compound	space group	functional	result
HfZr2Co2Pd2As4	Pm	r²SCAN	N(E_F) 0.32 per eV per atom
La2Rh4SnSb3	P-4m2	r²SCAN	average partial charge on lanthanum by Bader partitioning 1.59 e; average partial charge on rhodium by Bader partitioning -0.86 e; average partial charge on tin by Bader partitioning 0.32 e; average partial charge on antimony by Bader partitioning -0.02 e
Au8ZnGa2	P-1	r²SCAN	second-order elastic constant C24 -1.0 GPa; second-order elastic constant C25 3.9 GPa; second-order elastic constant C26 12.2 GPa; second-order elastic constant C34 -5.9 GPa; second-order elastic constant C35 -6.2 GPa; second-order elastic constant C36 -3.1 GPa
CsPdS	C2/m	r2SCAN+rVV10	ε″ (interband, 3 eV) 1.7; ε″ (interband, 5 eV) 5.1
MoNi5Rh6	Cmmm	r²SCAN	on-site magnetic moment m_Mo -0.28 μ_B
Sr2Au2Sb	C2/m	r2SCAN+rVV10	bare conduction-electron plasma energy E_p 2.31 eV; smallest principal Drude plasma energy ħω_p 1.23 eV; energy of the lowest plasmon mode 11.44 eV; solar absorptance at zero transmittance 57 %; fraction of daylight transmitted by a 10-nm-thick film 33 %; width of the hyperbolic region 0.07 eV
KCo2SbCl8	R-3	r2SCAN+U+rVV10	average electron effective mass 12.00 m₀
CuGa2Cl8 (copper(II) tetrachlorogallate)	P21/c	r2SCAN+U+rVV10	n(Cu 3d) per atom summed over filled states 9.3; occupied Cu 3d band center relative to the valence band maximum -3.23 eV; n(Ga 4s) per atom summed over filled states 0.9; occupied Ga 4s band center relative to the valence band maximum -7.66 eV; n(Ga 4p) per atom summed over filled states 1.5; n(Cl 3p) per atom summed over filled states 5.4